Simulation summary

Q: What does LAK on r2SCAN geometries give for a Ga atom (bonded to 4 O; 3.15 Å from the defect) at an O vacancy (charge 0; the missing O was bonded to 2 Ga and 1 Zn; nearest metals Ga at 2.3 Å, Zn at 2.7 Å, Ga at 3.1 Å, Ga at 3.2 Å and Zn at 3.5 Å) in glassy InGaZnO₄ (remark: such values missed their lab check; a learned potential made the glass; includes a lasting rearrangement of the glass; the sign means little, as η is near 1)?
A: The NQCC C_Q for Ga-71 is -12.4 MHz.